| compound | system | functional | remark | +4/+3 trap level above the valence band edge of amorphous InGa<sub>3</sub>Zn<sub>2</sub>O<sub>8</sub> [eV] |
|---|---|---|---|---|
| V_O–N complex near the a-Al<sub>2</sub>O<sub>3</sub>/a-InGa<sub>3</sub>Zn<sub>2</sub>O<sub>8</sub> interface | 1.1 Å into the amorphous InGa3Zn2O8 from interface 1 | HISS | one site in one model; a metastable level in HSE06; includes a wider rearrangement of the stack; an unsure charge correction; its depth differs with its charge; the same calculation in HSE06 missed its lab check | 2.23 |